Computed values

PBEsol+DMFT gives Co2GeNi2Si [P4/mmm] a maximum PM-phase persistent d-shell moment of 0.257 Bohr magnetons, a largest instantaneous d-shell magnetic moment of 1.400 Bohr magnetons and a mass enhancement m*/m of 1.470. PBEsol+DMFT gives Mn6NiPd5 [Immm] (remark: not the ground state) a maximum PM-phase persistent d-shell moment of 3.943 Bohr magnetons and a largest instantaneous d-shell magnetic moment of 4.025 Bohr magnetons. PBEsol+DMFT gives Nb3Ru [P4/mmm] a maximum PM-phase persistent d-shell moment of 0.105 Bohr magnetons, a largest instantaneous d-shell magnetic moment of 1.724 Bohr magnetons and a mass enhancement m*/m of 1.112. PBEsol+DMFT gives Co2MoPt [P4/mmm] a maximum PM-phase persistent d-shell moment of 0.333 Bohr magnetons, a largest instantaneous d-shell magnetic moment of 1.797 Bohr magnetons and a mass enhancement m*/m of 1.458. PBEsol+DMFT predicts that Sr2LuFeO6 [Fm-3m] (+1% biaxial strain in the (001) plane) (remark: not the ground state) has a maximum PM-phase persistent d-shell moment of 2.901 Bohr magnetons and a largest instantaneous d-shell magnetic moment of 3.158 Bohr magnetons. PBEsol+DMFT predicts that VPt4Si5 [P3m1] (+0.8% biaxial strain in the (0001) plane) has a maximum PM-phase persistent d-shell moment of 0.436 Bohr magnetons, a largest instantaneous d-shell magnetic moment of 1.950 Bohr magnetons and a mass enhancement m*/m of 1.190. PBEsol+DMFT gives manganese aluminum boride MAB phase (under uniaxial strain of +1% in the [001] direction) a maximum PM-phase persistent d-shell moment of 0.501 Bohr magnetons, a largest instantaneous d-shell magnetic moment of 1.877 Bohr magnetons and a mass enhancement m*/m of 1.658. PBEsol+DMFT predicts that B4Nb [Immm] has a maximum PM-phase persistent d-shell moment of 0.082 Bohr magnetons, a largest instantaneous d-shell magnetic moment of 1.686 Bohr magnetons and a mass enhancement m*/m of 1.071.